DFT results

With ωB97M-V//r2SCAN+rVV10 with a CCSD(T) cluster correction, we obtain for the reaction Si-H* + AlEt3 → Si-AlEt2* + C2H6 (ligand exchange on a hydrogen-ended surface) on Si(100)-(2×1), with one H on each dimer atom (1.18 nm² cell) (remark: not checked against measurements) an energy of adsorption before reaction, with negative values for bound states of -0.77 eV, a reaction energy ΔE, separated reactants → separated products of -0.97 eV, an energy of reaction from isolated reactants to adsorbed products, before any product desorbs of -1.25 eV and a desorption energy of the volatile product of 0.27 eV. With HSE06-D3(BJ)//r2SCAN+rVV10, we obtain for the etch step (*CH2)(*O)2SiF + HF(g) → (*CH2)(*O)SiF2 + *OH (HF breaking the Si-O back bond; CH2 in place of one of the site's O neighbours) on α-cristobalite SiO2(101) slab terminated by 4.9 single Si–OH groups per nm² of surface (1.63 nm² supercell) (remark: not checked against measurements) an energy change on adsorption of the intact reactant (negative if bound) of -0.69 eV, an energy of reaction (infinitely separated reactants to product) of 0.24 eV and a ΔE_rxn (separated reactants → product, best site found) of -0.29 eV.